[LDA] Zn-doped, O-deficient anatase TiO₂ (1 Zn_Ti + 1 V_O in 16 f.u.), most favorable arrangement found, cell and ions relaxed, space group Pm, axes referred to ideal anatase, a ≤ b (remark: not checked against measurements): lattice parameter a = 3.714 Å, unit-cell edge length b = 3.771 Å, cell parameter along the c axis = 9.647 Å, volume per f.u. = 33.78 Å3, maximum absolute deviation of the lattice angles α, β, γ from 90° = 0.4 degrees
[HSE06 on r²SCAN+rVV10 geometries] rock salt Al0.83Sc0.17N with compensating vacancies on 4.17% of the cation sites and compensating vacancies on 4.17% of the N sites, 0 GPa, Al₃₈Sc₈N₄₆ quasirandom supercell, single configuration (remark: this method missed its lab check): calculated bandgap (counting any defect levels) = 2.55 eV